DFT results

When C3NbTa2V3 (No. 156) is calculated with GGA-PBEsol (remark: without LO-TO splitting), the maximum zone-center phonon frequency (no LO-TO splitting) is 669 1/cm.
When ScAgZnAl (F-43m) (+2% biaxial strain in the (001) plane) is calculated with HSE06 hybrid DFT, the mean magnitude of the group velocity on the Fermi surface is 8.653 10⁵ m/s, the strain energy E_s is 2.841 meV atom⁻¹ and the ⟨σ_∥⟩ (tension positive) is 1.402 GPa.
We ran HSE06 hybrid DFT on Cl3FRb2V (No. 71) (+1.6% uniaxial strain along [001]) (remark: not the ground state) and found that its mean atomic volume is 26.0 Å³ per atom.
We ran SOGGA on MnNi5 (No. 65) and found that its net spin moment is 0.99 μ_B/atom.